Calculated properties

* La4Zn3Bi8 (I-42m), (101) surface: RPBE (remark: on (101), N next to La, H to Bi and La) barrier to splitting gaseous NH3 in RPBE 0.60 eV, barrier to splitting adsorbed NH3 in RPBE 1.28 eV, transition-state energy for splitting NH3 in RPBE 0.601 eV, energy of NH3's fragments side by side in RPBE 0.31 eV
* (110) tetragonal Ge1 Sb2 Ti4 surface (I4/mcm, no. 140): RPBE (remark: on (110), next to Ti) barrier to splitting gaseous NH3 in RPBE 0.01 eV, barrier to splitting adsorbed NH3 in RPBE 0.61 eV, transition-state energy for splitting NH3 in RPBE 0.006 eV